Crystal  Case  Method  Remark  Result
OH-terminated α-cristobalite SiO₂(101), 4.9 single SiOH/nm²  reaction O-SiMe2(NMe2)* + H2O2 → O-SiMe(NMe2)(OMe)* + H2O (oxidant's insertion; following O-H* + SiMe2(NMe2)2 → O-SiMe2(NMe2)* + HNMe2; the grafted Si is bonded to one O of the surface), cell cross-section 1.63 nm² parallel to the surface  r2SCAN+rVV10  not checked against measurements  adsorption energy before reaction, E(adsorbed) − E(separated) -0.70 eV; reaction energy from separated reactants to separated products -3.58 eV; ΔE_rxn from the separated reactants to the separated products, at the most favourable site found -3.77 eV; E(adsorbed products) − E(separated reactants), before desorption -4.36 eV; desorption energy of the gaseous product 0.78 eV
otherwise hydrogen-terminated Si(001)-2×1 surface  reaction SiH2Br2(g) → SiH2Br* + Br* (dissociative adsorption) at the two atoms of one dimer (bare Si and bare Si), calculated in a cell of 2.36 square nanometers  r2SCAN+rVV10  not checked against measurements  E(pre-reaction complex) − E(surface) − E(gas-phase reactant) -0.50 eV; energy of reaction from isolated reactants to product -2.60 eV